Computed values

* Ga3Al2As2Sb3 (R3m): SevenNet-0 (machine-learned potential) lowest Γ-point phonon frequency excluding acoustic modes (imaginary reported as negative) 32.02 cm^-1